Calculated properties

Task: estimate the MACE-MPA-0 (machine-learned potential) result for a neutral Ge vacancy (V_Ge) (site 2 of 4) in ordered Sn0.6Ge0.4 [C2] (30-atom simulation cell, Ge-rich chemical potentials).
Answer: energy of formation 0.8 eV

Task: estimate the MACE-MPA-0 (machine-learned potential) result for a neutral Ti antisite on the Cu site (Ti_Cu) in AlCuTi4 [P4/mmm] (24-atom supercell, elemental reference states).
Answer: energy of formation 1.0 eV

Q: What does PET-OMat-S (machine-learned potential) give for a neutral Fe vacancy in MoFeIr6 [P4/mmm] (32-atom cell, from the pure elements) (remark: not the ground state)?
A: The energy of formation is 1.8 eV.

Q: What does DFT (PBEsol) give for a neutral H interstitial defect (H_i) in Ba4Ga [I4/m] (25-atom simulation cell, Ga-rich chemical potentials)?
A: The energy of formation is -0.6 eV.

Task: estimate the DFT (PBEsol) result for a neutral C vacancy (V_C) (next to 3 Nb and 3 Ta) in ordered Ta1.25Nb0.75C [Cm] (36-atom supercell, elemental reference states).
Answer: energy of formation 3.1 eV

Task: estimate the rev-vdW-DF2 result for a neutral Ga vacancy (V_Ga) (5-fold site) in Ga3La2Pd4Si [C222] (30-atom supercell, elemental reference states) (remark: doubtful: it includes the strain energy of another functional's geometry).
Answer: energy of formation 1.9 eV

Q: What does DFT-LDA give for a neutral Cs antisite on the Rb site (Cs_Rb) in CsRbTe3 [Cc] (30-atom supercell, elemental reference states) (remark: doubtful: it includes the strain energy of another functional's geometry)?
A: The energy of formation is -0.2 eV.

Q: What does BEEF-vdW give for a neutral In vacancy (V_In) in In2NSc6 [Fm-3m] (36-atom supercell, elemental reference states) (remark: doubtful: it includes the strain energy of another functional's geometry)?
A: The energy of formation is 3.6 eV.

Q: What does DFT-LDA give for a neutral Cu interstitial in LaCrF6 [Fm-3m] (32-atom cell, from the pure elements) (remark: doubtful: it includes the strain energy of another functional's geometry)?
A: The energy of formation is 3.8 eV.

Q: What does BLYP give for a neutral Ag vacancy (V_Ag) in Ag2Al3La [P6/mmm] (36-atom supercell, elemental reference states) (remark: doubtful: it includes the strain energy of another functional's geometry)?
A: The energy of formation is 0.1 eV.

Q: What does MACE-MPA-0 (machine-learned potential) give for a neutral Al vacancy (V_Al) (site 5 of 6) in Al6As3PSb2 [P3m1] (48-atom supercell, elemental reference states)?
A: The energy of formation is 2.4 eV.

Q: What does r2SCAN+SOC give for a neutral Te vacancy (V_Te) (site 4 of 4) in GaIn5Se2Te4 [P3m1] (36-atom supercell, elemental reference states) (remark: doubtful: it includes the strain energy of another functional's geometry)?
A: The energy of formation is 1.3 eV.

Task: estimate the r2SCAN+D3(BJ)-ATM result for a neutral Hf-on-Zr antisite (site 2 of 2) in HfZr3N4 [P-6m2] (32-atom cell, from the pure elements).
Answer: energy of formation 0.1 eV

Q: What does HSE06 hybrid DFT give for a neutral Cu interstitial defect (Cu_i) in Al2GaIn3P6 [Cm] (36-atom supercell, elemental reference states) (remark: doubtful: it includes the strain energy of another functional's geometry)?
A: The energy of formation is 1.9 eV.

Task: estimate the r2SCAN+D3(BJ)+SOC result for a neutral Sb interstitial (Sb_i) in Sb3Se2 [R-3m] (35-atom simulation cell, Sb-rich chemical potentials) (remark: doubtful: it includes the strain energy of another functional's geometry).
Answer: energy of formation 0.8 eV

Q: What does AM05 give for a neutral H interstitial defect (H_i) in HfO4Sn [P-421m] (24-atom supercell, elemental reference states) (remark: doubtful: it includes the strain energy of another functional's geometry)?
A: The energy of formation is 1.3 eV.

Q: What does rVV10 give for a neutral S antisite on the Pt site (S_Pt) (site 1 of 5) in ordered PtS0.2Se1.6Te0.2 [P3m1] (45-atom supercell, elemental reference states)?
A: The energy of formation is 1.7 eV.

Q: What does DFT (PBEsol) give for a neutral F vacancy (V_F) (next to 1 Li, 1 Na and 2 Y) in ordered Na0.5Li0.5YF4 [Cmcm] (24-atom supercell, elemental reference states)?
A: The energy of formation is 6.6 eV.

Q: What does DFT (PBEsol) give for a neutral Mg interstitial in MgYSn2 [I-42m] (32-atom cell, from the pure elements)?
A: The energy of formation is 1.2 eV.

Task: estimate the r2SCAN meta-GGA result for a neutral V vacancy in V2MoFe [P4/mmm] (32-atom cell, from the pure elements).
Answer: energy of formation 3.5 eV

Task: estimate the DFT (PBEsol) result for a neutral Se vacancy (V_Se) (site 1 of 6) in Cd5Se6Zn [P3m1] (36-atom supercell, elemental reference states).
Answer: energy of formation 2.6 eV

Q: What does PET-OMat-S (machine-learned potential) give for a neutral H vacancy in Cs4HF3 [Pm-3m] (32-atom cell, from the pure elements)?
A: The energy of formation is 0.7 eV.

Task: estimate the HSE06 hybrid DFT result for a neutral C interstitial in TiTaCu [P4/nmm] (24-atom cell, from the pure elements) (remark: doubtful: it includes the strain energy of another functional's geometry).
Answer: energy of formation -1.4 eV

Q: What does r2SCAN+D3(BJ) give for a neutral Se antisite on the Sn site (Se_Sn) (site 2 of 2) in Se10Sn3Ta2 [P-1] (30-atom supercell, elemental reference states)?
A: The energy of formation is 2.0 eV.

Q: What does HSE06 hybrid DFT give for a neutral Zr vacancy (8-fold site) in Zr10In3Bi3 [P-62m] (32-atom cell, from the pure elements) (remark: doubtful: it includes the strain energy of another functional's geometry)?
A: The energy of formation is 1.9 eV.

Q: What does SOGGA give for a neutral Pd vacancy (V_Pd) in 1T-PdSe2 (27-atom simulation cell, Se-rich chemical potentials) (remark: doubtful: it includes the strain energy of another functional's geometry)?
A: The energy of formation is 1.5 eV.

Q: What does DFT (PBEsol) give for a neutral Au vacancy (V_Au) (next to 6 Ag, 3 Au and 3 Sn) in Ag4Au3Sn2 [C2/m] (36-atom supercell, elemental reference states)?
A: The energy of formation is 0.5 eV.

Q: What does HSE06 hybrid DFT give for a neutral In vacancy (V_In) (next to 3 Ag, 3 Au, 3 In and 2 Ni) in AgAuIn2Ni [P3m1] (30-atom supercell, elemental reference states) (remark: doubtful: it includes the strain energy of another functional's geometry)?
A: The energy of formation is 1.2 eV.

Task: estimate the optB88-vdW result for a neutral Te vacancy (V_Te) (5-fold site) in Hf2InTe4 [P2/m] (28-atom supercell, elemental reference states) (remark: doubtful: it includes the strain energy of another functional's geometry).
Answer: energy of formation 2.3 eV

Q: What does PET-OMat-S (machine-learned potential) give for a neutral Si vacancy (V_Si) (site 2 of 4) in Si4Sn3 [C2/m] (42-atom simulation cell, Sn-rich chemical potentials)?
A: The energy of formation is 1.8 eV.

Q: What does DFT (PBEsol) give for a neutral Zn vacancy (V_Zn) in Se3Y4Zn [Pm-3m] (32-atom supercell, elemental reference states) (remark: doubtful: the k-mesh, or the interpolation on it, may be too coarse)?
A: The energy of formation is 1.0 eV.

Task: estimate the r2SCAN+D3(BJ)-ATM result for a neutral Mg interstitial (Mg_i) in BaGeMg [P213] (24-atom supercell, elemental reference states) (remark: doubtful: it includes the strain energy of another functional's geometry).
Answer: energy of formation 2.3 eV